Simulation summary

When tetragonal Ta₄CoGe (space group I422) is calculated with PBEsol, the volume is 15.8 Å³ per atom.
We ran HSE06 on rhombohedral Nb₂IrCo₃ (space group R-3m) and found that its volume is 13.2 Å³ per atom.
We ran WC on hexagonal BaRh₃Al₂ (space group P6/mmm) (remark: doubtful: it includes the strain energy of another functional's geometry) and found that its formation energy is -0.69 eV per atom.
When rhombohedral BaSb₂Al₂O₇ (space group R32) (ε_[11-20] = -2.4%, uniaxial) is calculated with PBEsol, the volume is 16.9 Å³ per atom.
We ran HSE06 on orthorhombic ZnHg₃Te₄ (space group Amm2) and found that its volume is 33.5 Å³ per atom.
We ran HSE06 on tetragonal Hg₅S₄Se (space group I-4) and found that its computed band gap is 0.26 eV.
We ran HSE12s on tetragonal Ni₂AuIn (space group P4/mmm) (remark: doubtful) and found that its mean Fermi velocity is 5.598 10⁵ m/s.
When trigonal Ru₃AgNi₂ (space group P3m1) is calculated with PBEsol, the elastic constant C13 is 136.4 GPa, the elastic constant C33 is 386.3 GPa, the elastic constant C44 is 67.33 GPa, the largest spin moment on one atom is 0.413 μB, the Poisson's ratio (Hill average) is 0.312 and the longitudinal speed of sound in a polycrystal is 5.779 km/s.
When Gd2MnCo2 (space group Immm) is calculated with r²SCAN, the volume is 19.1 Å³ per atom.
We ran SevenNet-l3i5 (machine-learned potential) on tetragonal La₂MgO₂ (space group I4/mmm) and found that its volume is 24.4 Å³ per atom.
We ran HSE06 on trigonal Ti₃VC₂Sn₂ (space group P3m1) and found that its computed band gap is 0.00 eV.
When WIrTiAl (space group F-43m) is calculated with HSE06, the bulk modulus is 226 GPa.
When tetragonal RbNaMg₂Sb₂ (space group P4mm) is calculated with PET-OMat-S (machine-learned potential), the bulk modulus is 15 GPa.
When NbVRh4Sn2 (space group Cmmm) is calculated with r²SCAN (remark: not the ground state), the formation energy is -0.52 eV per atom.
When hexagonal Ti₆AgAl (space group P-6m2) is calculated with r2SCAN+SOC, the volume is 16.8 Å³ per atom.
When Ba4SnSiSe8 (space group Pm) is calculated with PBEsol, the elastic Debye temperature is 164.8 K.
We ran SCAN on cubic HfRuAl₂ (space group F-43m) and found that its volume is 15.5 Å³ per atom.
We ran r²SCAN on rhombohedral LiNi (space group R-3m) (lattice fixed to that of MgNi) and found that its resistivity times mean free path, ρλ (mean over directions) is 12.21 10⁻¹⁶ Ω m², its resistivity times mean free path, ρλ (in the basal plane) is 9.118 10⁻¹⁶ Ω m² and its resistivity times mean free path, ρλ (along c) is 37.83 10⁻¹⁶ Ω m².
When RbLiCl2 (space group P4/nmm) is calculated with LDA, the mean electronic relative permittivity is 2.620, the long-wavelength refractive index (mean over directions) is 1.619 and the birefringence (extraordinary less ordinary index) is -0.020.
We ran evGW0@r2SCAN on cubic Rb₂NaScCl₆ (space group Fm-3m) and found that its onset of strong absorption (10 per μm) is 8.398 eV, its reflectance at 589 nm is 4.931 %, its refractive index at 589 nm is 1.571, its extinction coefficient at 589 nm is 0.000, its refractive index at 193 nm is 1.716 and its extinction coefficient at 193 nm is 0.000.
When Sr2AlNbO6 (space group Fm-3m) is calculated with PBEsol, the mean electronic relative permittivity is 4.639, the long-wavelength refractive index (mean over directions) is 2.154 and the birefringence (extraordinary less ordinary index) is 0.000.
When Ta3Ni (space group P4/mmm) is calculated with rev-vdW-DF2, the lowest optical phonon at the zone centre (negative if imaginary) is 78.66 cm⁻¹.
When orthorhombic NbInSn (space group Cmcm) is calculated with PBEsol, the bulk modulus is 116 GPa.
We ran r²SCAN on γ''-NbNi3 (space group I4/mmm) (+2% uniaxial strain along [001], other dimensions held) and found that its density of states within about 0.2 eV of the Fermi level is 0.406 states/eV per atom, its mean Fermi velocity is 4.144 10⁵ m/s, its energy relative to the unstrained cell is 4.907 meV/atom and its uniaxial stress, positive in tension is 6.381 GPa.
We ran r2SCAN+SOC on W2IrNi (space group Pmm2) (+1.5% uniaxial strain along [100]) and found that its volume is 14.2 Å³ per atom.
We ran PBEsol on tetragonal CsSrCl₃ and found that its lattice constant a is 7.757 Å, its lattice constant c is 5.696 Å, its density is 3.167 g/cm³ and its mean distance to the nearest neighbour is 2.969 Å.
When stannite Cu₂CdGeSe₄ is calculated with r²SCAN, the formation energy is -0.42 eV per atom.
We ran PBEsol on cubic LiCu₂Si (space group Fm-3m) (at 5 GPa) (remark: doubtful) and found that its change in volume is -3.814 %.
We ran HSE06 on RbK3S2 (space group P-4m2) (remark: without LO-TO splitting) and found that its highest zone-center phonon is 186 cm⁻¹.
When monoclinic BaAs₂ (space group C2/c) is calculated with MS1 (remark: doubtful), the formation energy is -0.87 eV per atom.
We ran r²SCAN on Hf3PbO8 (space group Immm) (-3% biaxial strain in the (001) plane) and found that its mean electronic relative permittivity is 4.629 and its long-wavelength refractive index (mean over directions) is 2.151.
When monoclinic CdHg₃SSe₃ (space group Pm) is calculated with r²SCAN, the density is 7.161 g/cm³, the mean distance to the nearest neighbour is 2.614 Å, the lattice constant a is 7.057 Å, the lattice constant b is 4.316 Å, the lattice constant c is 7.486 Å and the β of the conventional cell is 90.03 °.